Simulation summary

amorphous 2:1:2 indium-gallium-zinc oxide, Zn atom (bonded to 4 O; 3.95 Å from the defect) at an O vacancy holding one H (charge -1; as H on metal; the missing O was bonded to 1 In, 1 Ga and 1 Zn; nearest metals Ga at 1.8 Å, Zn at 2.0 Å, In at 2.5 Å, Zn at 3.0 Å and Zn at 3.3 Å)
functional: r2SCAN
remark: not checked against measurements; a learned potential made the glass; it may ionize in a larger cell; metals trap two of the electrons, and in HSE06 such forms are almost never as stable as charge +1; includes a lasting rearrangement of the glass; without the cell's charged background, about 0.2 eV higher per unit of positive charge; with the core hole its sign may differ
initial-state Zn 1s binding-energy shift (relative to its element's mean in the defect-free film): 0.10 eV
initial-state Zn 1s binding-energy shift (relative to the same atom without the defect): -0.01 eV